Simulation summary

reaction Ti(CH3CH(CH3)O)2* → TiO(CH3CH(CH3)O)* + CH3CHCH3* on N/Ti-terminated TiN(100) by harmonic transition-state theory on rev-vdW-DF2 (remark: this method missed its lab check on barriers; the barrier may be too low, as DFT didn't follow the whole path) → 200 °C forward rate constant, log10(k/s⁻¹) 0.8, 300 °C forward rate constant, log10(k/s⁻¹) 3.0, 400 °C forward rate constant, log10(k/s⁻¹) 4.6, log10 k_b (s⁻¹ per site, unit coverages) at 300 °C 0.4
clean (110) surface of In₀.₅Ga₀.₅As, O atom (bonded to O, and to Ga and In of the surface) of intact adsorbed O2, coverage 0.69 per nm² by r2SCAN on r2SCAN+rVV10 geometries (remark: the alloy is an ordered stand-in; a bond of the surface opens) → O Bader charge (ground state) -0.72 e
sublimation reaction 2 BiBr₃(s) → Bi₂Br₆(g), layered structure, space group C2/m, 2 formula units per primitive cell by PBE0-D4//rev-vdW-DF2 (remark: the same calculation in rev-vdW-DF2 missed its lab check on differences between like compounds) → sublimation energy excluding zero-point and thermal contributions 223.8 kJ/mol, Δ_subH at 298 K 219.1 kJ/mol
an O vacancy near the interface of amorphous ZrO2 on amorphous SiO2, 1.3 Å into the amorphous ZrO2 from interface 2, at a site bonded to 3 Zr by hybrid DFT (HSE06) (remark: one site in one model; one charge is only metastable; the glass itself may hold the carrier; the defect moves or rebonds away from this site; a nearby site is lower; a lower state of another sort isn't counted; a lower structure may be missing; this method missed its lab check) → +2/+1 trap level above the valence band edge of amorphous ZrO₂ 5.40 eV, CTL (+2/+1) depth below the a-ZrO₂ CBM -0.33 eV, +2/+1 trap level above the valence band edge of amorphous SiO₂ 5.88 eV, CTL (+2/+1) depth below the a-SiO₂ CBM 1.60 eV
(111) surface of germanium with every outermost atom terminated by a single hydrogen atom, etch step (*Ge)SiH2(OH) + HF(g) → *GeH + SiH2F(OH)(g) (HF breaking the last Si-Ge back bond), 1.25 nm² cell by HSE06-D3(BJ)//r2SCAN+rVV10 with a ωB97M-V cluster correction (remark: not checked against measurements) → E_ads = E(surface + reactant) − E(surface) − E(reactant) -0.38 eV, reaction energy ΔE_r (free reactants → free products) -1.10 eV, ΔE (separated reactants → adsorbed products) -1.33 eV, desorption energy E_des of the volatile product 0.23 eV
amorphous In-Ga-Zn-O (In:Ga:Zn = 2:1:3), In atom (bonded to 6 O; 3.96 Å from the defect) at an O vacancy (charge 0; the missing O was bonded to 2 In and 2 Zn; nearest metals In at 1.6 Å, Zn at 1.8 Å, In at 2.3 Å, Zn at 2.5 Å and Zn at 3.4 Å) by HSE06 on r2SCAN geometries (remark: such values missed their lab check, which had only other elements; a learned potential made the glass) → ¹¹⁵In quadrupolar coupling constant C_Q 151 MHz
hydroxylated anatase TiO₂(001) at a terminal OH coverage of 4.7 nm⁻², O atom (in CH3O3S; bonded to S, and to Ti of the surface; one of 2 alike) of the adsorbed product of the step OH* + MeSO3H → O3SMe* + H2O, coverage 0.78 per nm² by r2SCAN on r2SCAN+rVV10 geometries (remark: the real surface's full reconstruction is left out; the product may have lower forms) → O Bader charge (ground state) -1.33 e, QTAIM charge of O in the presence of the core hole, including the hole's charge -0.77 e, Bader electrons gained by the adsorbate upon core-hole creation (overestimates the charge transfer) 0.22
Fe-substituted 2H-MoS₂ (P63/mmc, 4.17% of Mo replaced, N_Fe = 7.7×10²⁰ cm⁻³), bulk layered crystal, periodic array of neutral dopants, at the undoped r2SCAN+rVV10 lattice, site symmetry mm2 by r2SCAN+rVV10 (remark: not checked against measurements; another form is close in energy, and other methods may prefer it) → mean bond distance between the iron atom and its first neighbours 2.293 angstrom, d_min(Fe–NN) 2.284 angstrom, longest Fe nearest-neighbor bond length 2.312 angstrom, distance of Fe from the ideal lattice position 0.11 angstrom, supercell magnetic moment per dopant atom 2 μ_B, ⟨d_NN⟩ of the replaced atom in the pure host 2.405 angstrom